Simulation summary

At the r2SCAN+rVV10 level, a free-standing (010) film of 7 cation layers cut from polar orthorhombic (Pca21) HfO2 (polar axis c, bare) (remark: the same calculation in HSE06 missed its lab check; the k-mesh can miss a band edge) shows an IE from the bulk valence band edge (higher-E_vac face) of 7.81 eV and an ionization energy from the bulk VBM at the surface with the lower vacuum level of 7.60 eV. At the r2SCAN+rVV10 level, the reaction Si-N + NH3 → Si-NH2 + H-N of one molecule with one Si-N bond in non-crystalline Si2N2O (at one 1.69 Å bond picked as typical, with the attacked Si bonded to 1 O and 3 N, and the leaving N to 3 Si at angles of 90° and 156° to the bond, at the transition state) (remark: a learned potential made the glass; the attacked bond doesn't fully break; a higher saddle may lie on the way) shows a r(Si_attacked–N_leaving) of 1.89 Å, a Si–N distance (attacked atom to the molecule's N) of 1.84 Å, a distance between the N of the molecule and the transferred H of 1.50 Å and a distance between the leaving N and the transferred H of 1.11 Å. According to rev-vdW-DF2, the reaction HN(CH3)2* → N(CH3)2* + H* on Si-terminated ZrSi2(021) (axes c < a < b) has a breaking N-H bond distance at the TS of 1.56 Å, a transition-state imaginary-mode wavenumber with immobile slab atoms, sign dropped of 1114 1/cm, a q_Bader(ads) at the TS of -0.65 e and a ZPE correction to the forward barrier of -0.23 eV. According to r2SCAN on r2SCAN+rVV10 geometries, the reaction Si-CH3 + H2 → Si-H + CH4 of one molecule with one Si-CH3 bond in Si27C18O45H54 model of organosilicate glass (SiCOH) with a methyl-to-silicon ratio of 2:3 (at one 1.84 Å bond picked for a low transition state, with the attacked Si bonded to 3 O and 1 C, and the leaving C to 3 H and 1 Si at angles of 110°, 111° and 112° to the bond) (remark: the same calculation in r2SCAN+rVV10 missed its lab check on reaction energies; the glass is a bond-switching model) has a reaction energy (relative to the gas-phase molecule and pristine glass, by-product in the gas phase, negative if exothermic) of -0.11 eV. At the r2SCAN meta-GGA level, polar o-HfO2 with 6.25% of the cations replaced by Ti ((111) film at -1% biaxial strain, one quasi-random Hf30Ti2O64 cell, uniform polarization reversal with oxygen crossing the cation planes, through Pbcm) (remark: not checked against measurements) shows a ferroelectric switching barrier of 158.6 meV per formula unit, a relative energy of the reversed state (initial state = 0, dopants not redistributed) of -1.8 meV per formula unit and a spontaneous polarisation along c, taken as half the switched charge of 69.1 μC/cm2. According to transition-state theory on ωB97M-V//r2SCAN+rVV10, the reaction HfCl4 → HfCl3* + Cl* on hexagonal La2O3(0001) surface with a hydroxyl density of 10.0 OH/nm² (1.20 nm² cell, gas at 10 Pa) (remark: r2SCAN+rVV10 missed its lab check on sticking probabilities; other bonds change too; the slab has a lower form; the surface has many forms, and lower ones may exist) has a log10 of the rate constant of the reverse reaction in s⁻¹ at 250 °C of 2.7. According to HSE06 on r2SCAN geometries, an In atom (bonded to 7 O; 3.64 Å from the defect) at an O vacancy holding two H (charge 0; as two H on metals; the missing O was bonded to 3 In and 1 Zn; nearest metals In at 2.0 Å, In at 2.2 Å, In at 2.3 Å, Zn at 3.1 Å and Ga at 3.6 Å) in amorphous multicomponent oxide with In, Ga and Zn cations in a mole ratio of 2:1:1 (remark: such values missed their lab check, which had only other elements; a learned potential made the glass) has a ¹¹⁵In quadrupolar coupling constant C_Q of -105 MHz. According to r2SCAN+rVV10, the reaction H2O(g) → OH* + H* (dissociative adsorption) at neighbouring atoms of two dimers in one row (bare Ge and bare Ge) on clean Si(001)-(2×1) surface (2.36 nm² cell) (remark: this method missed its lab check on barriers; a state with two lone dangling bonds may have a lower, spin-polarized form; the adsorbed state is at another site) has a barrier height referenced to the adsorbed state of 1.06 eV. At the harmonic transition-state theory on r2SCAN+rVV10//rev-vdW-DF2 level, the elementary step CH3NCH* → CH3NC* + H* on the Ni-terminated (100) surface of δ-Ni2Si (axes b < a < c) (remark: the same calculation in rev-vdW-DF2 missed its lab check on barriers) shows a log10(k_1/s⁻¹), forward step, T = 200 °C of 4.8, a log10(k_1/s⁻¹), forward step, T = 300 °C of 6.4, a log10(k_1/s⁻¹), forward step, T = 400 °C of 7.5 and a log₁₀(k_−1/s⁻¹), reverse step, per site with θ = 1 for each reacting adsorbate, T = 300 °C of 6.6. According to r2SCAN on HSE06 geometries, a boron–vacancy defect pair (BSi–VO) in α-quartz silicon dioxide (charge 0, spin 1/2, about C1 symmetry, nucleus: B with 3 O at 1.36 to 1.37 Å, part of the defect, 3.6 Å from the atom with the most spin) (remark: in a test radical the isotropic part was over 25% off the all-electron value) has a ¹¹B isotropic HFCC of -0.53 MHz and an A_dip(¹¹B) (A∥ = A_iso + 2A_dip) of 0.84 MHz. According to HSE06 ΔSCF on r2SCAN geometries, a hydrogen–nitrogen defect pair (H_i–N_i) in hexagonal gallium(III) nitride (charge 0, atom: N with 1 N at 1.44 Å and 2 Ga at 1.86 Å, bonded to the defect's own N) (remark: such values missed their lab check) has an E_B(N 1s) − E_B(N 1s, perfect crystal) of -0.11 eV. According to HSE06 on r2SCAN geometries, an O atom (bonded to 2 In and 1 Ga; 2.49 Å from the defect) at interstitial H (charge -1; as H on metal; nearest metals Ga at 1.6 Å, In at 2.1 Å, In at 2.7 Å, Zn at 3.3 Å and In at 3.4 Å) in amorphous InGaZnO4 (a-InGaZnO4) (remark: such values missed their lab check; a learned potential made the glass; usually not the lowest form at this charge) has a ¹⁷O C_Q of 5.05 MHz. According to RPBE-D3//r2SCAN+rVV10, NiCp2 adsorbed on fluorinated α-Al2O3(0001), with 15.3 bridging F per nm² (coverage 0.73 per nm², intact) (remark: not checked against measurements) has an E_ad (negative values indicate attraction to the surface) of -0.42 eV. According to rev-vdW-DF2, O adatom on Ru(10-15) already carrying 5.9 C2H5 species/nm² (1.35 nm² cell) (remark: the layer rearranges into a lower form than its reference; the search may have missed a lower arrangement of the layer) has a d(O_ads–Ru_surf), shortest of 1.90 Å. According to RPBE, C at the Ir(111)/TiN(111) coincidence interface with Ti-terminated TiN (one solute atom per 1.02 nm², matched at 16:13 surface cells, rotated by 13.9°, TiN strained by 0.8% and 0.8%) (remark: not checked against measurements; an idealized interface, with no sites tried inside the TiN) has an energy change on moving the solute from an interstitial site in bulk Ir to the most stable segregation site of -1.99 eV. At the r2SCAN+rVV10//rev-vdW-DF2 level, the reaction Rh(hfac)(CO)2(g) + 7/2 N2O(g) → Rh(s) + 5/2 CF2O(g) + 1/2 CO2(g) + 4 CO(g) + 7/2 N2(g) + HF(g) (hfac: hexafluoroacetylacetonate) (remark: this method missed its lab check, putting depositions too far uphill) shows an electronic energy of reaction of -4.61 eV, a reaction Gibbs energy at 200 °C with all gaseous species at partial pressures of 1 bar of -10.41 eV, a reaction Gibbs energy at 300 °C with all gaseous species at partial pressures of 1 bar of -11.50 eV and a reaction Gibbs energy at 400 °C with all gaseous species at partial pressures of 1 bar of -12.60 eV. At the r2SCAN meta-GGA level, V_O defect in amorphous In-Zn oxide, In/Zn = 1/1 (remark: a learned potential made the glass; not checked against measurements) shows a σ(E_m) for long-range migration from the deepest site, over samples, q = +2 of 0.20 eV. According to HSE06 ΔSCF on r2SCAN geometries, an In atom (neighbours O at 2.08, 2.11, 2.21 and 2.39 Å; H at 1.80 Å; nearest metal Ga at 3.29 Å; 1.8 Å from the defect) at interstitial H (charge -1; as H on metal; nearest metals In at 1.8 Å, In at 2.7 Å, In at 2.7 Å, In at 3.1 Å and In at 3.1 Å) in amorphous multicomponent oxide with In, Ga and Zn cations in a mole ratio of 10:1:1 (remark: not checked against measurements; a learned potential made the glass; usually not the lowest form at this charge; without the cell's charged background, about 0.2 eV higher per unit of positive charge) has an In 3d core-level shift (CLS) from the mean In binding energy in the pristine film of -0.06 eV. At the DFT-LDA level, polar orthorhombic (Pca21) Hf0.5Zr0.5O2 with Ca on 3.12% of the cation sites and compensating vacancies on 1.56% of the O sites ((111) film at -2% biaxial strain, one quasi-random Zr16Hf15CaO63 cell, single domain, axis 1 the long one and 3 along the polarization as counted from fluorite) (remark: not checked against measurements) shows a clamped-film piezoelectric coefficient d33,f along the film normal of -3.43 pm/V. According to DD-PBE0 on HSE06 geometries, a titanium–vacancy defect pair (TiSi–VC) in 4H-silicon carbide (4H polytype, charge +1, spin 1/2, on the hexagonal site of C and the quasi-cubic site of Si, about Cs symmetry, nucleus: Si with 3 C at 1.86 to 1.87 Å, 2.82 Å from the atom with the most spin) (remark: the isotropic part lacks core polarization) has a Fermi-contact hyperfine coupling a for silicon-29 of -78.3 MHz and a ²⁹Si dipolar hyperfine coupling T (A∥ = a_iso + 2T) of -21.5 MHz. According to PBE0-D3(BJ)//ωB97X-D3(BJ), the gas-phase dissociative ionization e⁻ + GaCl → Ga⁺ + Cl + 2 e⁻ (remark: not checked against measurements) has an E_th (thermochemical, 0 K) of 10.77 eV. At the PBE0-D3(BJ)/SMD//B3LYP-D4 level, the reaction SiH3-OH + F⁻ (Si–O cleavage, aq) (3 further explicit waters, etchant at 1 mol/L, associative path) (remark: this method missed its lab check) shows a G(reactant complex) − G(separated reactants) at 25 °C of 18.1 kJ/mol, a Gibbs energy of activation Δ‡G for TS1 measured from the isolated reactants (formation of the Si-F bond, 25 °C) of 45.3 kJ/mol, a free energy ΔG of the reaction intermediate referenced to infinitely separated reactants (adduct, 25 °C) of 30.7 kJ/mol and a product-complex free energy at 25 °C, referenced to the free reactants of 31.8 kJ/mol. At the transition-state theory on optB88-vdW//r2SCAN+rVV10 level, the reaction MoO2Cl* + H2 → MoHOCl(OH)* on O-MoO2Cl*-bearing amorphous Ta2O5 surface with 4.7 OH per nm², made by O-H* + MoO2Cl2 → O-MoO2Cl* + HCl (1.27 nm² cell, gas at 10 Pa) (remark: not checked against measurements; one patch of a glass that a learned potential made; the adsorbed and transition states count from slightly different forms of the surface; the precursor's own reaction is doubtful; the reference surface relaxed to a lower form; the slab has a lower form; with estimated vibrations) shows a log10 of the forward rate constant from the adsorbed state (s⁻¹) at 250 °C of -4.7. According to HSE06 on r2SCAN geometries, an O atom (bonded to 1 In and 3 Zn; 3.64 Å from the defect) at interstitial H (charge -1; as H on metal; nearest metals Zn at 1.7 Å, Zn at 1.7 Å, Zn at 1.8 Å, In at 2.9 Å and Zn at 3.3 Å) in amorphous multicomponent oxide with In, Ga and Zn cations in a mole ratio of 5:1:6 (remark: such values missed their lab check; a learned potential made the glass; usually not the lowest form at this charge; includes a lasting rearrangement of the glass) has a ¹⁷O C_Q of 2.50 MHz.